First-principles data

With r2SCAN, we obtain for Ni4Pd11In (space group I4/mmm) an E_f of -0.1 eV per atom. With r2SCAN+rVV10, we obtain for Co3Bi (space group Pmna) a cell volume per atom of 17 Å³/atom. Calculations on Ca2SnPF3 (space group R-3m) with r2SCAN yield a calculated E_g of 0.6 eV. Calculations on Cu6FeO8 (space group #225) with r2SCAN yield a rigidity modulus of 37 GPa and a modulus of elasticity in tension of 102 GPa. With r2SCAN, we obtain for LuYRh8B8 (space group #115) a cell volume per atom of 12 Å³/atom. With r2SCAN, we obtain for the (001) surface of FeRhAl2 (space group P4/nmm) a specific surface energy of 1.6 J m-2. Calculations on MnNbS2 (space group R3m) with r2SCAN yield an E_f of -1.0 eV per atom. With r2SCAN, we obtain for Sc2B3N5 (space group #4) a density of 3.02 g cm⁻³, an energy above the lowest-energy combination of other phases of 74 meV/atom and an E_coh of 6.68 eV per atom.